Simulation summary

[scalar-relativistic r2SCAN] gallium–bromine neutral-atom pair in isolation, lowest of the calculated electronic states: energy of the next electron configuration found above the lowest at 0.45 Å separation = 0.47 eV, energy of the next electron configuration found above the lowest at 0.5 Å separation = 0.68 eV, energy of the next electron configuration found above the lowest at 0.6 Å separation = 0.06 eV, energy of the next electron configuration found above the lowest at 0.7 Å separation = 0.75 eV